First-principles data

Task: estimate the DFT-r2SCAN result for Rh3Ir5Sb8Se6S2 (space group P1).
Answer: crystal density 9.74 g/cm3, signed distance to the hull of all other phases (positive above) 6 meV/atom and energy of cohesion 4.47 eV per atom

Task: estimate the r²SCAN+rVV10 result for NaIn2Se2 (space group R-3m, #166).
Answer: crystal density 5.46 g/cm3, signed distance to the hull of all other phases (positive above) -15 meV/atom, energy of cohesion 3.19 eV per atom and total DOS at the Fermi energy 0.18 per eV per atom

Q: What does DFT-r2SCAN give for ScZrZnGa3Al10 (space group P4mm, #99)?
A: The crystal density is 4.30 g/cm3, the signed distance to the hull of all other phases (positive above) is 29 meV/atom, the energy of cohesion is 3.71 eV per atom and the total DOS at the Fermi energy is 0.33 per eV per atom.

Task: estimate the DFT-r2SCAN result for AlB2-type CaB2.
Answer: crystal density 2.80 g/cm3, energy of cohesion 5.03 eV per atom and total DOS at the Fermi energy 0.294 per eV per atom

Q: What does r²SCAN+rVV10 give for K2InGaSn4 (space group P21, #4)?
A: The crystal density is 5.11 g/cm3, the signed distance to the hull of all other phases (positive above) is 7 meV/atom and the energy of cohesion is 2.94 eV per atom.

Task: estimate the r²SCAN+rVV10 result for CsGe7P15 (space group R3m, #160).
Answer: crystal density 3.71 g/cm3, signed distance to the hull of all other phases (positive above) -6 meV/atom and energy of cohesion 3.69 eV per atom

Task: estimate the DFT-r2SCAN result for La2TiNbO3N3 (space group Pm, #6).
Answer: crystal density 6.54 g/cm3, signed distance to the hull of all other phases (positive above) 8 meV/atom and energy of cohesion 6.74 eV per atom

Q: What does DFT-r2SCAN give for Lu3SnSe2 (space group Immm, #71)?
A: The crystal density is 9.03 g/cm3, the signed distance to the hull of all other phases (positive above) is 42 meV/atom, the energy of cohesion is 5.01 eV per atom and the total DOS at the Fermi energy is 0.28 per eV per atom.

Task: estimate the DFT-r2SCAN result for Mn2Fe2AsSe2 (space group P4/nmm, #129).
Answer: crystal density 6.15 g/cm3, signed distance to the hull of all other phases (positive above) 62 meV/atom, energy of cohesion 3.90 eV per atom and total DOS at the Fermi energy 0.19 per eV per atom

Q: What does DFT-r2SCAN give for ThNi2Si2 (space group I4/mmm, #139)?
A: The crystal density is 8.55 g/cm3, the signed distance to the hull of all other phases (positive above) is 15 meV/atom, the energy of cohesion is 5.76 eV per atom and the total DOS at the Fermi energy is 0.50 per eV per atom.
Measurements on it find a density of 8.49 g/cm³ (ThCr2Si2 type, X-ray density, X-ray diffraction).

Task: estimate the DFT-r2SCAN result for Li2Te (space group P4/nmm).
Answer: crystal density 3.62 g/cm3, signed distance to the hull of all other phases (positive above) 64 meV/atom and energy of cohesion 2.94 eV per atom
In experiments on Li2Te (Fm-3m), the cohesive energy is 2.97 eV per atom (heats of formation). In experiments on Li2Te (fluorite, Fm-3m), the density is 3.39 g/cm³ (X-ray).

Task: estimate the DFT-r2SCAN result for Pb2Ru2O7 (space group Ima2).
Answer: crystal density 8.48 g/cm3, signed distance to the hull of all other phases (positive above) 19 meV/atom and energy of cohesion 4.66 eV per atom